According to LAK, Zn2SrP2 (P-3m1) has a density of 4.40 g/cm³ and an energy above competing phases of -104 meV/atom. At the r²SCAN level, NiBaGe (Pnma) shows a density of 5.90 g/cm³, an energy above competing phases of -40 meV/atom, a cohesive energy of 4.07 eV/atom and a states at Fermi level of 0.65 per eV per atom. At the r²SCAN level, BaLi2Se2 (P-3m1) shows a density of 4.00 g/cm³, an energy above competing phases of 37 meV/atom and a cohesive energy of 3.83 eV/atom. According to r²SCAN+U+rVV10, K3CoI5 (Pnma) has a density of 3.78 g/cm³ and an energy above competing phases of 13 meV/atom. According to PBEsol, CoMoB (Pnma) has a density of 9.21 g/cm³, an energy above competing phases of -41 meV/atom and a states at Fermi level of 0.30 per eV per atom. At the r²SCAN level, Ta7LuO19 (P-6c2) shows a density of 8.75 g/cm³, an energy above competing phases of 5 meV/atom and a cohesive energy of 7.40 eV/atom. At the r²SCAN level, Sc2TeSe2 (Immm) shows a density of 4.61 g/cm³, an energy above competing phases of 28 meV/atom and a cohesive energy of 4.84 eV/atom. At the r²SCAN+rVV10 level, HgMgSi2As4 (I-4) shows a density of 5.15 g/cm³, an energy above competing phases of 18 meV/atom and a cohesive energy of 3.28 eV/atom. At the r²SCAN level, AlCoSi (P21/m) shows a density of 4.71 g/cm³, an energy above competing phases of 67 meV/atom, a cohesive energy of 4.69 eV/atom and a states at Fermi level of 0.49 per eV per atom. According to r²SCAN, Na2ZnSn3 (Cm) has a density of 4.96 g/cm³, an energy above competing phases of 24 meV/atom, a cohesive energy of 2.40 eV/atom and a states at Fermi level of 0.20 per eV per atom. According to r²SCAN, perovskite VCeO3 (Pnma) has a density of 6.68 g/cm³, an energy above competing phases of -60 meV/atom and a cohesive energy of 6.68 eV/atom. In experiments on it, the density is 6.69 g/cm³ (perovskite, from unit-cell volume). At the r²SCAN level, BaTl2Te2 (R-3m) shows a density of 6.71 g/cm³, an energy above competing phases of 10 meV/atom and a cohesive energy of 3.21 eV/atom. According to r²SCAN, YFe8Ga4 (I4/mmm) has a density of 7.41 g/cm³, an energy above competing phases of 112 meV/atom, a cohesive energy of 4.21 eV/atom and a states at Fermi level of 0.54 per eV per atom. According to r²SCAN, Hf5AgSb3 (P63/mcm) (no spin) has a density of 12.18 g/cm³, a cohesive energy of 5.21 eV/atom and a states at Fermi level of 0.425 per eV per atom. According to r²SCAN, TiMgLa2O6 (P21/c) has a density of 6.07 g/cm³, an energy above competing phases of -29 meV/atom and a cohesive energy of 6.69 eV/atom. At the r²SCAN level, Ir2Cr2C (R-3m) shows a density of 14.58 g/cm³, an energy above competing phases of 123 meV/atom, a cohesive energy of 5.84 eV/atom and a states at Fermi level of 0.58 per eV per atom. At the r²SCAN+U level, AlFeSr2O6 (Fm-3m) shows a density of 5.44 g/cm³, an energy above competing phases of 59 meV/atom and a states at Fermi level of 0.07 per eV per atom. According to r²SCAN, MnAgF6 (P-1) has a density of 4.54 g/cm³, an energy above competing phases of -53 meV/atom and a cohesive energy of 3.58 eV/atom. At the r²SCAN level, CrB-type NbB shows a density of 7.54 g/cm³, an energy above competing phases of -49 meV/atom, a cohesive energy of 7.16 eV/atom and a states at Fermi level of 0.23 per eV per atom. In the lab, NbB (Cmcm) shows a density of 7.6 g/cm³ (orthorhombic, theoretical density). According to r²SCAN, Sn2GaV2 (Cmce) has a density of 7.62 g/cm³, an energy above competing phases of 31 meV/atom, a cohesive energy of 3.88 eV/atom and a states at Fermi level of 0.30 per eV per atom. According to r²SCAN, LiSiB (F-43m) has a density of 2.45 g/cm³, an energy above competing phases of 37 meV/atom and a cohesive energy of 4.32 eV/atom. According to r²SCAN, AlTi4N2 (Cmcm) has a density of 4.67 g/cm³, an energy above competing phases of 73 meV/atom, a cohesive energy of 5.85 eV/atom and a states at Fermi level of 0.46 per eV per atom. According to r²SCAN+U, UFeO4 (Pca21) has a density of 7.77 g/cm³ and an energy above competing phases of 67 meV/atom. At the r²SCAN level, CuZr2GeSi3 (Cmcm) shows a density of 5.86 g/cm³, an energy above competing phases of 13 meV/atom, a cohesive energy of 5.32 eV/atom and a states at Fermi level of 0.27 per eV per atom.